gas-phase dissociation i-C3F7OCH3 → CH3OC(CF3)2 + F, parent molecule: heptafluoroisopropyl methyl ether by ωB97M-V//ωB97X-D3(BJ) (remark: not checked against measurements) -> BDE at 0 K 4.73 eV
gas-phase dissociation BeMe → Be + CH3 by PBE0-D3(BJ)//ωB97X-D3(BJ) (remark: not checked against measurements) -> BDE at 0 K 2.38 eV
gas-phase dissociation GeHMeCl → GeHMe + Cl by ωB97M-V//ωB97X-D3(BJ) (remark: not checked against measurements) -> BDE at 0 K 3.06 eV
gas-phase dissociation SiMe2Cl → SiMeCl + CH3 by B2GP-PLYP-D3(BJ)//ωB97X-D3(BJ) (remark: not checked against measurements) -> BDE at 0 K 2.40 eV
the gas-phase dissociation HBr → Br + H by PBE0-D3(BJ)//ωB97X-D3(BJ) (remark: not checked against measurements) -> BDE at 0 K 3.62 eV
the gas-phase dissociation GaMe2Et → GaMe2 + C2H5 by CCSD(T)//ωB97X-D3(BJ) (remark: not checked against measurements) -> BDE at 0 K 3.08 eV
vapor-phase elimination of atomic Cl from TiH3Cl to give TiH3 by CCSD(T)//ωB97X-D3(BJ) (remark: not checked against measurements) -> BDE at 0 K 4.56 eV
the gas-phase dissociation MnI3 → MnI2 + I by B2GP-PLYP-D3(BJ)//ωB97X-D3(BJ) (remark: not checked against measurements) -> BDE at 0 K 0.81 eV
gas-phase dissociation SiH3(StBu) → SiH2(StBu) + H by CCSD(T)//ωB97X-D3(BJ) (remark: not checked against measurements) -> BDE at 0 K 3.79 eV
the gas-phase dissociation InMe3(NHMe2) → InMe3 + HNMe2 by B2GP-PLYP-D3(BJ)//ωB97X-D3(BJ) (remark: not checked against measurements) -> BDE at 0 K 0.84 eV
vapor-phase elimination of atomic F from GaF2I to give GaFI by CCSD(T)//ωB97X-D3(BJ) (remark: not checked against measurements) -> BDE at 0 K 5.19 eV
gas-phase dissociation AsH2(OiPr) → AsH(OiPr) + H by r2SCAN-D4//ωB97X-D3(BJ) (remark: not checked against measurements) -> BDE at 0 K 2.83 eV
the gas-phase dissociation SnF3Br → SnF2Br + F by ωB97M-V//ωB97X-D3(BJ) (remark: not checked against measurements) -> BDE at 0 K 4.54 eV
gas-phase dissociation Te(SiMe3)Cl → Te(SiMe3) + Cl by r2SCAN-D4//ωB97X-D3(BJ) (remark: not checked against measurements) -> BDE at 0 K 2.59 eV
dissociation of gaseous Fe(C2H4)(CO)3 into Fe(CO)3 and C2H4 by B2GP-PLYP-D3(BJ)//ωB97X-D3(BJ) (remark: not checked against measurements; a ground state's spin is unsure; spin-contaminated) -> BDE at 0 K 0.85 eV
gas-phase dissociation WOCl4(NHMe2) → WCl4(NHMe2) + O by r2SCAN-D4//ωB97X-D3(BJ) (remark: not checked against measurements) -> BDE at 0 K 6.07 eV
vapor-phase elimination of atomic Cl from WSCl4 to give WSCl3 by B2GP-PLYP-D3(BJ)//ωB97X-D3(BJ) (remark: not checked against measurements) -> BDE at 0 K 3.10 eV
vapor-phase elimination of atomic Cl from IrCl2(NH2) to give IrCl(NH2) by B2GP-PLYP-D3(BJ)//ωB97X-D3(BJ) (remark: not checked against measurements; includes a large, rough spin-orbit shift; a ground state's spin is unsure; spin-contaminated) -> BDE at 0 K 3.34 eV
dissociation of gaseous Mo(CO)3 into Mo(CO)2 and CO by B2GP-PLYP-D3(BJ)//ωB97X-D3(BJ) (remark: not checked against measurements; a ground state's spin is unsure) -> BDE at 0 K 2.77 eV
the gas-phase dissociation GeH3(SiH3) → GeH2(SiH3) + H by r2SCAN-D4//ωB97X-D3(BJ) (remark: not checked against measurements) -> BDE at 0 K 3.35 eV
the gas-phase dissociation IrMeF3 → IrMeF2 + F by PBE0-D3(BJ)//ωB97X-D3(BJ) (remark: not checked against measurements; a ground state's spin is unsure) -> BDE at 0 K 2.77 eV
vapor-phase elimination of atomic Br from PF2Br to give PF2 by B2GP-PLYP-D3(BJ)//ωB97X-D3(BJ) (remark: not checked against measurements) -> BDE at 0 K 2.88 eV
dissociation of gaseous GeCl3(OSiH3) into GeCl3 and SiH3O by ωB97M-V//ωB97X-D3(BJ) (remark: not checked against measurements) -> BDE at 0 K 4.28 eV
the gas-phase dissociation Ir(iPr-amd)(CO) → Ir(CO) + iPr-amd, iPr-amd: N,N'-diisopropylacetamidinato by B2GP-PLYP-D3(BJ)//ωB97X-D3(BJ) (remark: not checked against measurements) -> BDE at 0 K 3.96 eV